Computed values

Task: estimate the r2SCAN meta-GGA result for Ba2BiV2O7(PO4) [P21/c].
Answer: electron density of states mass 6.7 m_e, effective density of conduction states at 300 K 4.4e+20 per cm³, distance to the next conduction band 0.00 eV, hole mass 14 m_e, hole density of states mass 11 m_e and effective density of valence states at 300 K 9.7e+20 per cm³

Task: estimate the r2SCAN+rVV10 result for C14H16N2OPd [P-1].
Answer: electron density of states mass 9.4 m_e, effective density of conduction states at 300 K 7.2e+20 per cm³, distance to the next conduction band 0.12 eV, hole density of states mass 19 m_e, effective density of valence states at 300 K 2e+21 per cm³ and distance to the next valence band 0.00 eV

Q: What does r2SCAN+rVV10 give for lanthanum diarsenide (LaAs₂) [#14]?
A: The electron density of states mass is 1.0 m_e, the effective density of conduction states at 300 K is 2.7e+19 per cm³, the distance to the next conduction band is 0.00 eV, the hole mass is 0.50 m_e, the hole density of states mass is 0.80 m_e and the effective density of valence states at 300 K is 1.8e+19 per cm³.

Task: estimate the r2SCAN+rVV10 result for Cs3AuO [P63/mmc].
Answer: electron density of states mass 1.3 m_e, effective density of conduction states at 300 K 3.9e+19 per cm³, distance to the next conduction band 0.34 eV, hole mass 14 m_e, hole density of states mass 16 m_e and effective density of valence states at 300 K 1.6e+21 per cm³

Task: estimate the r2SCAN meta-GGA result for LiTl₂AlCl₆ [#225].
Answer: electron density of states mass 0.92 m_e, effective density of conduction states at 300 K 2.2e+19 per cm³, distance to the next conduction band 0.85 eV, hole mass 1.5 m_e, hole density of states mass 5.7 m_e and effective density of valence states at 300 K 3.5e+20 per cm³

Q: What does r2SCAN+rVV10 give for Cs₂MnAuSe₄ [#38]?
A: The electron density of states mass is 0.93 m_e, the effective density of conduction states at 300 K is 2.2e+19 per cm³, the distance to the next conduction band of its spin is 0.37 eV, the hole mass is 4.6 m_e, the hole density of states mass is 5.8 m_e and the effective density of valence states at 300 K is 3.5e+20 per cm³.

Task: estimate the r2SCAN+U result for SrCr(PO₄)₂ [#12].
Answer: electron density of states mass 1.9 m_e, effective density of conduction states at 300 K 6.6e+19 per cm³, distance to the next conduction band of its spin 2.96 eV, distance to the conduction bottom of the other spin 2.31 eV, hole mass 4.2 m_e and hole density of states mass 5.2 m_e

Q: What does r2SCAN+rVV10 give for Sr6Te5 [C2/m]?
A: The electron density of states mass is 1.2 m_e, the effective density of conduction states at 300 K is 3.3e+19 per cm³, the distance to the next conduction band is 0.36 eV, the hole mass is 3.2 m_e, the hole density of states mass is 6.6 m_e and the effective density of valence states at 300 K is 4.2e+20 per cm³.

Task: estimate the r2SCAN+U result for KZnMoF₆ [#74].
Answer: electron density of states mass 0.60 m_e, effective density of conduction states at 300 K 1.2e+19 per cm³, distance to the next conduction band of its spin 0.48 eV, hole mass 32 m_e, hole density of states mass 22 m_e and effective density of valence states at 300 K 2.6e+21 per cm³

Q: What does r2SCAN+rVV10 give for MgGa₂Te₄ [#82]?
A: The electron density of states mass is 0.48 m_e, the effective density of conduction states at 300 K is 8.4e+18 per cm³, the distance to the next conduction band is 0.01 eV, the hole mass is 0.82 m_e, the hole density of states mass is 2.7 m_e and the effective density of valence states at 300 K is 1.1e+20 per cm³.

Task: estimate the r2SCAN+rVV10 result for Pu2OBr8 [Immm].
Answer: electron density of states mass 7.9 m_e, effective density of conduction states at 300 K 5.5e+20 per cm³, distance to the next conduction band of its spin 0.06 eV, hole mass 7.4 m_e, hole density of states mass 7.7 m_e and effective density of valence states at 300 K 5.4e+20 per cm³

Task: estimate the r2SCAN+rVV10 result for C₂₀H₂₈CuN₁₀O₈ [#2].
Answer: electron density of states mass 15 m_e, effective density of conduction states at 300 K 1.5e+21 per cm³, distance to the next conduction band of its spin 1.56 eV, distance to the conduction bottom of the other spin 1.57 eV, hole density of states mass 15 m_e and effective density of valence states at 300 K 1.4e+21 per cm³

Task: estimate the r2SCAN+rVV10 result for C₁₆H₁₈N₂O₃ [#4].
Answer: electron density of states mass 2.5 m_e, effective density of conduction states at 300 K 9.7e+19 per cm³, distance to the next conduction band 0.08 eV, hole mass 15 m_e, hole density of states mass 9.8 m_e and effective density of valence states at 300 K 7.7e+20 per cm³

Q: What does r2SCAN meta-GGA give for K3NO4 [Pnma]?
A: The electron density of states mass is 0.58 m_e, the effective density of conduction states at 300 K is 1.1e+19 per cm³, the distance to the next conduction band is 0.66 eV, the hole mass is 19 m_e, the hole density of states mass is 26 m_e and the effective density of valence states at 300 K is 3.4e+21 per cm³.

Q: What does r2SCAN+rVV10 give for CsNaPH [P3m1]?
A: The electron density of states mass is 0.37 m_e, the effective density of conduction states at 300 K is 5.7e+18 per cm³, the distance to the next conduction band is 1.10 eV, the hole mass is 2.2 m_e, the hole density of states mass is 4.6 m_e and the effective density of valence states at 300 K is 2.5e+20 per cm³.

Q: What does r2SCAN+rVV10 give for Cs₄Ca₃PuCl₁₂ [#229]?
A: The electron density of states mass is 1.7 m_e, the effective density of conduction states at 300 K is 5.7e+19 per cm³, the distance to the next conduction band of its spin is 0.00 eV, the distance to the conduction bottom of the other spin is 0.13 eV, the hole density of states mass is 13 m_e and the effective density of valence states at 300 K is 1.2e+21 per cm³.

Q: What does r2SCAN+rVV10 give for Cs₂ZnP₂Se₆ [#2]?
A: The electron density of states mass is 0.92 m_e, the effective density of conduction states at 300 K is 2.2e+19 per cm³, the distance to the next conduction band is 0.19 eV, the hole mass is 3.8 m_e, the hole density of states mass is 4.6 m_e and the effective density of valence states at 300 K is 2.4e+20 per cm³.

Task: estimate the r2SCAN meta-GGA result for Sr2InZrS5 [Cmc21].
Answer: electron density of states mass 0.55 m_e, effective density of conduction states at 300 K 1e+19 per cm³, distance to the next conduction band of its spin 0.10 eV, hole mass 8.0 m_e, hole density of states mass 5.3 m_e and effective density of valence states at 300 K 3e+20 per cm³

Task: estimate the r2SCAN meta-GGA result for TbTmCF2 [P3m1].
Answer: electron density of states mass 1.4 m_e, effective density of conduction states at 300 K 4.1e+19 per cm³, distance to the next conduction band 3.08 eV, hole mass 2.4 m_e, hole density of states mass 8.2 m_e and effective density of valence states at 300 K 5.9e+20 per cm³

Q: What does r2SCAN+U give for RbCeSn₂Br₈ [#2]?
A: The electron density of states mass is 11 m_e, the effective density of conduction states at 300 K is 9.6e+20 per cm³, the distance to the next conduction band of its spin is 0.00 eV, the distance to the conduction bottom of the other spin is 0.78 eV, the hole density of states mass is 19 m_e and the effective density of valence states at 300 K is 2e+21 per cm³.

Q: What does r2SCAN meta-GGA give for PbCd(BO₃)₂ [#148]?
A: The electron density of states mass is 0.57 m_e, the effective density of conduction states at 300 K is 1.1e+19 per cm³, the distance to the next conduction band is 4.05 eV, the hole mass is 1.6 m_e, the hole density of states mass is 5.1 m_e and the effective density of valence states at 300 K is 2.9e+20 per cm³.

Q: What does r2SCAN meta-GGA give for lanthanum scandate (LaScO₃) [#194]?
A: The electron density of states mass is 4.2 m_e, the effective density of conduction states at 300 K is 2.2e+20 per cm³, the distance to the next conduction band is 0.00 eV, the hole mass is 2.3 m_e, the hole density of states mass is 9.3 m_e and the effective density of valence states at 300 K is 7.1e+20 per cm³.

Task: estimate the r2SCAN+U result for Mn4OF6 [P42/nmc].
Answer: electron density of states mass 0.50 m_e, effective density of conduction states at 300 K 8.8e+18 per cm³, distance to the next conduction band of its spin 1.80 eV, hole mass 6.8 m_e, hole density of states mass 8.6 m_e and effective density of valence states at 300 K 6.3e+20 per cm³

Task: estimate the r2SCAN+rVV10 result for RbPb3Cl7 [C2/m].
Answer: electron density of states mass 1.0 m_e, effective density of conduction states at 300 K 2.7e+19 per cm³, distance to the next conduction band 0.64 eV, hole mass 1.7 m_e, hole density of states mass 3.5 m_e and effective density of valence states at 300 K 1.6e+20 per cm³

Q: What does r2SCAN+rVV10 give for C22H4F8O2 [P-1]?
A: The electron density of states mass is 3.4 m_e, the effective density of conduction states at 300 K is 1.6e+20 per cm³, the distance to the next conduction band is 0.50 eV, the hole mass is 9.8 m_e, the hole density of states mass is 7.9 m_e and the effective density of valence states at 300 K is 5.6e+20 per cm³.

Q: What does r2SCAN meta-GGA give for potassium tricyanomethanide (KC₄N₃) [#2]?
A: The electron density of states mass is 13 m_e, the effective density of conduction states at 300 K is 1.2e+21 per cm³, the distance to the next conduction band is 0.00 eV, the hole mass is 16 m_e, the hole density of states mass is 14 m_e and the effective density of valence states at 300 K is 1.4e+21 per cm³.

Q: What does r2SCAN meta-GGA give for K2InGaO4 [I-4]?
A: The electron density of states mass is 0.40 m_e, the effective density of conduction states at 300 K is 6.3e+18 per cm³, the distance to the next conduction band is 4.06 eV, the hole mass is 2.6 m_e, the hole density of states mass is 2.6 m_e and the effective density of valence states at 300 K is 1.1e+20 per cm³.

Q: What does r2SCAN meta-GGA give for Na₃PmEr₂S₆ [#12]?
A: The electron density of states mass is 1.4 m_e, the effective density of conduction states at 300 K is 4.1e+19 per cm³, the distance to the next conduction band is 0.40 eV, the hole mass is 1.1 m_e, the hole density of states mass is 2.2 m_e and the effective density of valence states at 300 K is 8e+19 per cm³.

Q: What does r2SCAN meta-GGA give for Mg₂Sc₃TiS₈ [#166]?
A: The electron density of states mass is 0.76 m_e, the effective density of conduction states at 300 K is 1.7e+19 per cm³, the distance to the next conduction band of its spin is 0.00 eV, the distance to the conduction bottom of the other spin is 0.31 eV, the hole mass is 4.5 m_e and the hole density of states mass is 6.6 m_e.

Task: estimate the r2SCAN meta-GGA result for MgAl6O10 [Cm].
Answer: electron density of states mass 0.72 m_e, effective density of conduction states at 300 K 1.5e+19 per cm³, distance to the next conduction band 0.86 eV, hole mass 8.0 m_e, hole density of states mass 8.2 m_e and effective density of valence states at 300 K 5.9e+20 per cm³

Task: estimate the r2SCAN+rVV10 result for Rb₂NpPu₂S₆ [#12].
Answer: electron density of states mass 7.4 m_e, effective density of conduction states at 300 K 5e+20 per cm³, distance to the next conduction band of its spin 0.03 eV, hole density of states mass 18 m_e, effective density of valence states at 300 K 1.9e+21 per cm³ and distance to the next valence band of its spin 0.03 eV

Q: What does r2SCAN meta-GGA give for Ag₂PtF₈ [#12]?
A: The electron density of states mass is 5.9 m_e, the effective density of conduction states at 300 K is 3.6e+20 per cm³, the distance to the next conduction band of its spin is 0.02 eV, the hole mass is 5.9 m_e, the hole density of states mass is 7.5 m_e and the effective density of valence states at 300 K is 5.1e+20 per cm³.